First-principles data

formula; space group; case; functional; remark; result
MnPd5; P-62m, hexagonal; +6.75% [1-100]/[11-20] shear strain; LDA (VWN); not the ground state; magnetization M 0.78 μ_B/atom
LiSrSb; P-6m2; -; PBEsol; without LO-TO splitting; highest Γ-point phonon frequency 388 cm⁻¹
CdGe2SeTe2; P3m1, trigonal; -; r2SCAN+rVV10; -; volume per atom 25.7 Å3/atom
CaZnSiTe4; I-4, tetragonal; -; LAK; doubtful; hole conductivity effective mass (directional harmonic mean) 0.871 mₑ
NaAl2S3I; Cm, monoclinic; (001) biaxial strain, ε = -0.75%; mBEEF; doubtful: the cell may not be fully relaxed; "E_strain 0.633 meV per atom; average in-plane stress (tensile positive) -0.507 GPa"
Ga5AlP4Sb2; Pmm2, orthorhombic; -; PBEsol; -; volume per atom 22.7 Å3/atom
Ni3Sb; Pm-3m, cubic; -; HSE06; -; "density of states within about 0.2 eV of the Fermi energy 0.660 states/eV per atom; mean Fermi speed 4.066 10⁵ m/s"
Ti2PtPd; P4/mmm, tetragonal; -; r2SCAN; -; "density of states within about 0.2 eV of the Fermi energy 1.083 states/eV per atom; mean Fermi speed 3.831 10⁵ m/s; free-carrier plasma energy averaged over all directions 5.835 eV; free-carrier plasma energy in the ab plane 5.480 eV; intraband plasma frequency ωp (E ∥ c) 6.488 eV; ρ0λ averaged over transport directions 6.731 10⁻¹⁶ Ω m²"
MgCd2Te3; Cmc21, orthorhombic; lattice parameters set to MgHg2Te3 values; CAM-B3LYP; -; lowest optical phonon frequency at Γ (imaginary shown as negative) 37.40 cm⁻¹
PtCd5; Cmmm, orthorhombic; -; mBEEF; -; volume per atom 19.3 Å3/atom
SbSO; I4/mmm, tetragonal; uniaxially strained by -2% along [110]; r2SCAN; -; "E_strain 4.464 meV per atom; uniaxial stress (tension positive) -4.124 GPa"
Cd3Zn3Te5Se; Cm, monoclinic; -; rVV10; -; lowest optical phonon frequency at Γ (imaginary shown as negative) 31.36 cm⁻¹
Pd2B; C2/m, monoclinic; -; PBEsol+DMFT; -; "highest long-lived on-site d-electron moment in the paramagnetic (PM) phase 0.014 μB; instantaneous d-shell moment (maximum over sites) 0.835 μB; quasiparticle mass renormalisation 1.035"
P3O4Br; P4/mmm, tetragonal; -; HSE06; doubtful; hole conductivity effective mass (directional harmonic mean) 0.677 mₑ
In4Co; I4/mmm, tetragonal; -; HSE06; -; lowest optical phonon frequency at Γ (imaginary shown as negative) 20.96 cm⁻¹
BaPtAl6; P4/mmm, tetragonal; -; BLYP; doubtful: it includes the strain energy of another functional's geometry; formation energy per atom -0.63 eV atom⁻¹
Rb2KTcO4; I-4, tetragonal; under an applied pressure of 5 GPa; r2SCAN; -; theoretical band-gap energy 1.19 eV
Al3As2Sb; P3m1, trigonal; under an applied pressure of 2 GPa; PET-MAD-S 1.6 (machine-learned potential); -; volume per atom 24.3 Å3/atom
NaLiTe; F-43m; -; PBEsol; -; static dielectric constant 8.6
Ba2Zn2AsSbF2; P4mm; -; r2SCAN; doubtful: the k-mesh, or the interpolation on it, may be too coarse; lowest optical phonon frequency at Γ (imaginary shown as negative) -52.42 cm⁻¹
CsTl2NbSe4; I-42m, tetragonal; -; DD-RSH-CAM; -; theoretical minimum vertical band gap 3.251 eV
Pt2CuIn; Fm-3m; -; PET-OMat-S (machine-learned potential); -; volume per atom 15.9 Å3/atom
ScGeS; P4/nmm, tetragonal; -; PBEsol; -; "elastic stiffness coefficient c33 172.2 GPa; elastic stiffness coefficient c44 37.39 GPa; Poisson's ratio (Voigt–Reuss–Hill average) 0.238; longitudinal sound speed in the polycrystalline material 6.089 km/s; aggregate shear-wave velocity VS 3.570 km/s; ΘD (elastic) 453.3 K"
MgCd3ZnTe5; R3m, rhombohedral; -; LDA; -; theoretical minimum vertical band gap 0.667 eV
RbK2Cu3AsP; R3m, rhombohedral; -; PBEsol; doubtful; effective mass of electrons 0.36 mₑ
Cs3Au2Br; P4/mmm; -; r2SCAN+D3(BJ); -; volume per atom 38.3 Å3/atom
MgHfGeO5; Cmc21, orthorhombic; -; MACE-MPA-0 (machine-learned potential); -; formation energy per atom -2.72 eV atom⁻¹
SrCaTe6; P-4; -; PBEsol; -; bulk modulus 37 GPa
HgPb3Se3Te; R3m, rhombohedral; -; HSE06; -; "theoretical density 7.594 g/cm^3; ⟨dNN⟩ 2.767 angstrom; a-axis length 10.22 angstrom; lattice parameter c 8.606 angstrom; average distance from the Hg site to its 3 nearest neighbors 2.623 angstrom"
Ti3Pt2Au; P4/mmm; -; HSE06; -; volume per atom 16.0 Å3/atom
Ba2SrF6; Immm; -; r2SCAN+rVV10; -; formation energy per atom -4.23 eV atom⁻¹
AlIn2Te2S2; Cm, monoclinic; -; PBEsol; without LO-TO splitting; highest Γ-point phonon frequency 305 cm⁻¹